ScRh4Ir (C2/m) by r²SCAN → volume-normalized absorption cross-section of a small spherical particle in water, averaged over λ = 700–1350 nm 2.3 μm² per μm³, volume-normalized absorption cross-section of a small spherical particle in water, averaged over λ = 400–700 nm 10.1 μm² per μm³
AlSc₂Si₂ (Immm, No. 71), wavelength: 633, thickness: 10 by GGA-PBEsol → volume-normalized absorption cross-section of a small spherical particle in water, averaged over λ = 700–1350 nm 4.6 μm² per μm³, imaginary part of the interband dielectric function averaged over 800–2500 nm 23.6
Ni₂Ti₂ZrSc (Pmc2₁, No. 26) by r²SCAN → volume-normalized absorption cross-section of a small spherical particle in water, averaged over λ = 700–1350 nm 4.5 μm² per μm³, volume-normalized absorption cross-section of a small spherical particle in water, averaged over λ = 400–700 nm 12.3 μm² per μm³
Y₂C (R3̄m, No. 166), wavelength: 633, thickness: 10 by GGA-PBEsol → volume-normalized absorption cross-section of a small spherical particle in water, averaged over λ = 700–1350 nm 9.5 μm² per μm³, imaginary part of the interband dielectric function averaged over 800–2500 nm 13.8
SrRh4Ge6 (P-6m2), wavelength: 633, thickness: 10 by GGA-PBEsol → volume-normalized absorption cross-section of a small spherical particle in water, averaged over λ = 700–1350 nm 4.7 μm² per μm³, imaginary part of the interband dielectric function averaged over 800–2500 nm 50.9
PdNb₂ (Fmmm, No. 69), wavelength: 633, thickness: 10 by GGA-PBEsol → volume-normalized absorption cross-section of a small spherical particle in water, averaged over λ = 700–1350 nm 3.1 μm² per μm³, imaginary part of the interband dielectric function averaged over 800–2500 nm 50.9
Rh2IrPt4Cu2 (Immm), wavelength: 633, thickness: 10 by GGA-PBEsol → volume-normalized absorption cross-section of a small spherical particle in water, averaged over λ = 700–1350 nm 2.0 μm² per μm³, imaginary part of the interband dielectric function averaged over 800–2500 nm 91.2
RhBaSi₃ (I4mm, No. 107) by r²SCAN → volume-normalized absorption cross-section of a small spherical particle in water, averaged over λ = 700–1350 nm 5.1 μm² per μm³, volume-normalized absorption cross-section of a small spherical particle in water, averaged over λ = 400–700 nm 19.1 μm² per μm³
HgPd₅Se (P4/mmm, No. 123) by r²SCAN → volume-normalized absorption cross-section of a small spherical particle in water, averaged over λ = 700–1350 nm 3.7 μm² per μm³, volume-normalized absorption cross-section of a small spherical particle in water, averaged over λ = 400–700 nm 17.6 μm² per μm³
PtLiSb (F4̄3m, No. 216) by r²SCAN → volume-normalized absorption cross-section of a small spherical particle in water, averaged over λ = 700–1350 nm 2.2 μm² per μm³, volume-normalized absorption cross-section of a small spherical particle in water, averaged over λ = 400–700 nm 47.2 μm² per μm³
In₈CdNi₂ (Cmmm, No. 65) by r²SCAN → volume-normalized absorption cross-section of a small spherical particle in water, averaged over λ = 700–1350 nm 2.9 μm² per μm³, volume-normalized absorption cross-section of a small spherical particle in water, averaged over λ = 400–700 nm 12.0 μm² per μm³
Rh₄LuCa (F4̄3m, No. 216), wavelength: 633, thickness: 10 by GGA-PBEsol → volume-normalized absorption cross-section of a small spherical particle in water, averaged over λ = 700–1350 nm 2.4 μm² per μm³, imaginary part of the interband dielectric function averaged over 800–2500 nm 58.4
IrB (Cmcm) by r²SCAN → volume-normalized absorption cross-section of a small spherical particle in water, averaged over λ = 700–1350 nm 2.9 μm² per μm³, volume-normalized absorption cross-section of a small spherical particle in water, averaged over λ = 400–700 nm 7.3 μm² per μm³
NiLiAs (Pnma, No. 62) by r²SCAN → volume-normalized absorption cross-section of a small spherical particle in water, averaged over λ = 700–1350 nm 5.5 μm² per μm³, volume-normalized absorption cross-section of a small spherical particle in water, averaged over λ = 400–700 nm 28.9 μm² per μm³
HfMoP (P-62m) by r²SCAN → volume-normalized absorption cross-section of a small spherical particle in water, averaged over λ = 700–1350 nm 4.0 μm² per μm³, volume-normalized absorption cross-section of a small spherical particle in water, averaged over λ = 400–700 nm 7.2 μm² per μm³
Pt₂Rb (Fd3̄m, No. 227) by r²SCAN → volume-normalized absorption cross-section of a small spherical particle in water, averaged over λ = 700–1350 nm 7.8 μm² per μm³, volume-normalized absorption cross-section of a small spherical particle in water, averaged over λ = 400–700 nm 21.2 μm² per μm³